DFT results

Formula & Symmetry & System & Functional & Result \\
\hline
triclinic CsLiSnS$_{3}$ & P-1, No. 2 & - & r²SCAN+rVV10 & magnetic moment 0.0 μB/atom \\
Cr2SnF8 & P-1 & compare: mixture & DFT-PBEsol & volume in PBEsol 14.14 Å³ per atom; formation energy in PBEsol -2.504 eV per atom; largest moment on an atom in PBEsol 2.29 μB \\
monoclinic Cu$_{3}$MgCdIn$_{3}$Si$_{4}$S$_{16}$ & Pc, No. 7 & - & DFT-r2SCAN & formation energy -0.8 eV/atom \\
leiteite (zinc metaarsenite) & - & - & DFT-r2SCAN & formation energy -1.4 eV/atom \\